DFT results

Compound & System & Method & Remark & Harmonic normal-mode frequency [cm^-1] \\
\hline
(101) surface of α-cristobalite SiO$_2$ with 4.9 Q³ silanols/nm² & band of the Si-O stretch of O bonded to Hf and Si (one mode per cell) at the reacting site after the step Hf-O-H* + Ti(OMe)4 → Hf-O-Ti(OMe)3* + MeOH (earlier: HfCl4 binds at O-H and loses Cl as HCl, then H2O replaces the grafted group's Cl with OH, releasing HCl (three times)), 1.6 nm² cell & DFT (PBEsol) & such values missed their lab check in r2SCAN+rVV10; the product may have lower forms & 1032 \\